First-principles data

BaGeTeO6 in P-6c2, missing oxygen atom (v_O)
functional: r2SCAN with HSE06 band edges
remark: further charges may be stable
zero-phonon energy for electron capture at a centre of charge +1: 2.62 eV
relaxation energy E_rel (electron capture, initial charge +1): 1.40 eV
mean phonon energy of the q → q − 1 electron-capture transition with q = +1: 54 meV
lower limit of the Huang-Rhys parameter for electron capture at q = +1: 25.9
classical NMP barrier (e⁻ capture, initial charge state +1): 0.27 eV
Eem (radiative e⁻ capture, initial charge +1): 1.22 eV

silver tetrachloroaurate (AgAuCl4) in C2/c, antisite silver on the gold sublattice (Ag_Au)
functional: r2SCAN+rVV10 with HSE06 band edges
remark: further charges may be stable
zero-phonon transition energy for hole capture by the q = -1 defect: 1.27 eV
E_rel (h⁺ capture at q = -1): 0.37 eV
avg. phonon energy (h⁺ capture at q = -1): 20 meV
Huang–Rhys factor (lower bound) for hole capture in the -1 charge state: 18.2
classical activation energy for non-radiative capture of a hole by the defect with charge -1: 0.55 eV
PL peak position for radiative hole capture by the -1 charge state: 0.90 eV

m-hafnium oxide, molybdenum interstitial (Mo_i)
functional: r2SCAN with HSE06 band edges
remark: further charges may be stable
zero-phonon energy for electron capture at a centre of charge +3: 3.00 eV
relaxation energy E_rel (electron capture, initial charge +3): 1.73 eV
mean phonon energy of the q → q − 1 electron-capture transition with q = +3: 43 meV
classical NMP barrier (e⁻ capture, initial charge state +3): 0.23 eV
Eem (radiative e⁻ capture, initial charge +3): 1.26 eV
300 K emission peak width (FWHM) for capture of a CBM electron by the +3 charge state: 0.78 eV

Al3Sr3Ge2SbO14 in P321, silicon dopant on an antimony site (Si_Sb)
functional: r2SCAN with HSE06 band edges
remark: further charges may be stable
zero-phonon energy for electron capture at a centre of charge 0: 3.20 eV
relaxation energy E_rel (electron capture, initial charge 0): 1.39 eV
mean phonon energy of the q → q − 1 electron-capture transition with q = 0: 72 meV
lower limit of the Huang-Rhys parameter for electron capture at q = 0: 19.1
classical NMP barrier (e⁻ capture, initial charge state 0): 0.60 eV
Eem (radiative e⁻ capture, initial charge 0): 1.82 eV

alpha-molybdenum trioxide, oxygen self-interstitial (O_i)
functional: HSE06
zero-phonon transition energy for hole capture by the q = 0 defect: 1.84 eV
E_rel (h⁺ capture at q = 0): 1.33 eV

SnMg2SiP4 in I-4, praseodymium dopant on a magnesium site (Pr_Mg), crystallographic site 2c, frac. coords. [0, 0.5, 0.25]
functional: r2SCAN with HSE06 band edges
zero-phonon transition energy for hole capture by the q = 0 defect: 2.10 eV
E_rel (h⁺ capture at q = 0): 0.10 eV
PL peak position for radiative hole capture by the 0 charge state: 2.00 eV
luminescence band width at 300 K for capture of a hole by the defect with charge 0: 0.17 eV

AuKSe in Cmcm, nitrogen dopant on a selenium site (N_Se)
functional: r2SCAN+rVV10 with HSE06 band edges
zero-phonon transition energy for hole capture by the q = -1 defect: 1.64 eV
E_rel (h⁺ capture at q = -1): 0.29 eV
avg. phonon energy (h⁺ capture at q = -1): 19 meV
Huang–Rhys factor (lower bound) for hole capture in the -1 charge state: 15.0
classical activation energy for non-radiative capture of a hole by the defect with charge -1: 1.56 eV
PL peak position for radiative hole capture by the -1 charge state: 1.35 eV

C18H15CrNO3 in P-1, chlorine dopant on an oxygen site (Cl_O), Wyckoff position 2i (0.41, 0.1, 0.03)
functional: r2SCAN+rVV10 with HSE06 band edges
zero-phonon energy for electron capture at a centre of charge +1: 2.47 eV
relaxation energy E_rel (electron capture, initial charge +1): 0.81 eV
mean phonon energy of the q → q − 1 electron-capture transition with q = +1: 75 meV
lower limit of the Huang-Rhys parameter for electron capture at q = +1: 10.7
classical NMP barrier (e⁻ capture, initial charge state +1): 0.86 eV
Eem (radiative e⁻ capture, initial charge +1): 1.66 eV